Computed values

| Formula | Space group | System | Functional | Remark | Result |
|---|---|---|---|---|---|
| ordered W0.5Mo0.5Te2 | P21/m | tantalum incorporated on the tungsten sublattice (Ta_W), 1 out of 4 | PET-OMAD-S (machine-learned potential) | doubtful: it includes the strain energy of another functional's geometry | substitution energy E_sub -0.89 eV |
| tungsten monophosphide | - | slab model of the (100) surface, t ≈ 9 Å, outermost P atoms replaced with C | PBE | - | DOS within ~0.2 eV of EF 0.607 states/eV per atom |